Simulation summary

gas-phase reaction Si(OCH3)3(CH2CH2CH3) + Si(OH)(OSiH3)3 → Si(OCH3)2(CH2CH2CH3)(OSi(OSiH3)3) + CH3OH, second reactant: a molecular model of a lone silanol; surface modeled: silica | ωB97X-D3(BJ) | distance between the Si and O atoms of the reacting bond in the first reactant: 1.64 Å | first-reactant Mayer bond order for the Si–O bond that undergoes reaction: 1.21 | Hirshfeld charge q_Si in reactant 1: 0.51 e | reacting H-O bond distance in reactant 2: 0.96 Å | H–O Mayer bond order in the second reactant (reacting bond): 0.93
α-quartz silica (space group No. 154), O-site vacancy complexed with a B-on-Si substitution, in its lowest form at each charge | r2SCAN (remark: the pair may not be bound; not checked against measurements) | (0/−) charge transition level above the VBM: 4.47 eV | pressure dependence of the (0/-1) level above EV, d(ET − EV)/dP: -82 meV/GPa | ∂(E_CBM − ε(0/-1))/∂P: 175 meV/GPa
amorphous In-Ga-Zn-O (In:Ga:Zn = 2:1:2), O atom (bonded to 2 In and 2 Zn; 3.17 Å from the defect) at an O vacancy holding one H (charge +1; as H on metal; the missing O was bonded to 1 In, 1 Ga and 1 Zn; nearest metals Ga at 1.6 Å, Zn at 2.0 Å, In at 2.4 Å, Zn at 3.5 Å and Zn at 3.7 Å) | r2SCAN (remark: not checked against measurements; a learned potential made the glass; without the cell's charged background, about 0.2 eV higher per unit of positive charge; with the core hole its sign may differ) | initial-state O 1s core-level binding energy shift relative to the O average in the defect-free film: 0.37 eV | O 1s binding energy shift without final-state effects, relative to the same atom in the absence of the defect: 0.06 eV
gas-phase reaction BMe2I → BMe2 + I | a collision-limit estimate on r2SCAN-D4//PBE0-D3(BJ) (remark: not checked against measurements) | log10 of the upper limit to the high-pressure-limit rate constant (s⁻¹) at 200 °C: -21.0 | log10 of the upper limit to the high-pressure-limit rate constant (s⁻¹) at 300 °C: -14.4 | log10 of the upper limit to the high-pressure-limit rate constant (s⁻¹) at 400 °C: -9.8
3C-gallium phosphide, Sb-on-Ga substitution | r2SCAN | unpaired electron count at charge +2: 0.0 | unpaired electron count at charge +1: 1 | unpaired electron count at charge 0: 0.0 | unpaired electron count at charge -1: 1 | Sb local moment for q = +1 (PAW sphere): 0.11 Bohr magnetons | Sb local moment for q = -1 (PAW sphere): 0.18 Bohr magnetons
gas-phase insertion pathway from SiH2Cl2 + SiCl2 to SiH2ClSiCl3 | transition-state theory with Eckart tunneling on PW6B95-D3(BJ)//ωB97X-D3(BJ) (remark: the same calculation in ωB97M-V missed its lab check on rates; may be far slower at low pressure) | base-10 logarithm of the limiting high-pressure rate constant k∞ in cm³ molecule⁻¹ s⁻¹ at 100 °C: -19.7 | base-10 logarithm of the limiting high-pressure rate constant k∞ in cm³ molecule⁻¹ s⁻¹ at 200 °C: -18.6 | base-10 logarithm of the limiting high-pressure rate constant k∞ in cm³ molecule⁻¹ s⁻¹ at 300 °C: -17.9 | base-10 logarithm of the limiting high-pressure rate constant k∞ in cm³ molecule⁻¹ s⁻¹ at 400 °C: -17.4
dissociation of adsorbed Al(CH3)3 into adsorbed Al(CH3)2 and CH3 on Al-terminated θ-CuAl2(001) with 6.8 preadsorbed CH3 per nm², 1.46 nm² cell | RPBE//rev-vdW-DF2 (remark: the surface itself rearranges; the layer rearranges into a higher form than its reference, and a lower one may exist; it binds differently on the clean surface) | transition-state energy relative to that on the clean surface, both referenced to the gas phase: 2.32 eV
the reaction BHN(C(CH3)(NCH(CH3)2))(CH(CH3)2)* → BN(C(CH3)(NCH(CH3)2))(CH(CH3)2)* + H* on Co(0001) | optB88-vdW//rev-vdW-DF2 (remark: the same calculation in rev-vdW-DF2 missed its lab check) | reaction barrier measured from the adsorbed reactant: 0.47 eV
wurtzite AlN:In with 16.7% cation substitution and In columns running along the c axis, stress-free, Al40In8N48 cell, lowest unconstrained path found for polarization reversal in 48 formula units | HSE06 on r2SCAN+rVV10 geometries (remark: not checked against measurements) | polarization switching barrier: 95.9 meV per formula unit
surface reaction CH2C_ads → CH2_ads + C_ads at the Al/Rh-terminated (110) surface of RhAl | harmonic transition-state theory on r2SCAN+rVV10//rev-vdW-DF2 (remark: the same calculation in rev-vdW-DF2 missed its lab check on barriers) | log10 kf(200 °C) in s⁻¹: -10.0 | log10 kf(300 °C) in s⁻¹: -6.0 | log10 kf(400 °C) in s⁻¹: -3.1 | base-10 logarithm of the per-site reverse rate constant in s⁻¹ at 300 °C and unit coverages: 5.9
CF2Br + I channel of gas-phase CF2BrI dissociation | ωB97M-V//ωB97X-D3(BJ) (remark: not checked against measurements) | BDE(0 K): 2.02 eV
amorphous In-Ga-Zn oxide (In:Ga:Zn = 4:2:3), Ga atom (neighbours O at 1.79, 1.81, 1.87 and 1.88 Å; nearest metal Ga at 2.94 Å; 2.78 Å from the defect) at interstitial H (charge +1; as a hydroxyl; nearest metals Zn at 2.5 Å, Zn at 2.5 Å, In at 2.5 Å, Ga at 2.8 Å and Ga at 2.8 Å) | LAK ΔSCF on r2SCAN geometries (remark: not checked against measurements; a learned potential made the glass; without the cell's charged background, about 0.2 eV higher per unit of positive charge) | Ga 2p XPS binding energy shift vs. the mean over Ga atoms in the defect-free film: 0.06 eV
amorphous Al2O3 with 7.2 OH per nm², C atom (bonded to H, O and 2 C) of intact adsorbed AlMe2(OiPr), coverage 0.90 per nm² | HSE06 ΔSCF on r2SCAN+rVV10 geometries (remark: its lab check passed, but had no case like this; one small patch, and a learned potential made the glass; the surface is metastable, as it has a lower form; a bond of the surface opens) | BE(C 1s) relative to E_vac of the surface prior to adsorption (single-line experimental calibration): 291.72 eV
amorphous In-Ga oxide (In:Ga = 1:2), O atom (neighbours Ga at 1.83 Å (which has 4 O), Ga at 1.98 Å (4 O), In at 2.08 Å (6 O); 3.77 Å from the defect) at interstitial H (charge -1; as H on metal; nearest metals Ga at 1.8 Å, In at 1.9 Å, In at 2.7 Å, Ga at 2.9 Å and Ga at 3.4 Å) | LAK ΔSCF on r2SCAN geometries (remark: not checked against measurements; a learned potential made the glass; usually not the lowest form at this charge; without the cell's charged background, about 0.2 eV higher per unit of positive charge) | O 1s XPS binding energy shift vs. the mean over O atoms in the defect-free film: -0.26 eV
Pca2₁ HfO2, (001) film at +1% biaxial strain | r2SCAN (remark: not checked against measurements) | a lattice parameter: 5.299 Å | lattice constant b: 5.080 Å | cell length c: 5.030 Å
Cl on O's site in amorphous In-Zn oxide (In:Zn = 1:5), at an O site originally bonded to Zn at 1.94 Å, Zn at 1.94 Å, Zn at 2.03 Å, Zn at 2.14 Å | DD-PBE0 (remark: a learned potential made the glass; not checked against measurements; one site in one model) | reaction energy Er for occupying the vacant O site from ½Cl2 (charge state going from 0 to +1, electron chemical potential at the CBM, negative if downhill): -2.13 eV | reaction energy Er for occupying the vacant O site from ½Cl2 (charge state going from +2 to +1, electron chemical potential at the CBM, negative if downhill): -1.99 eV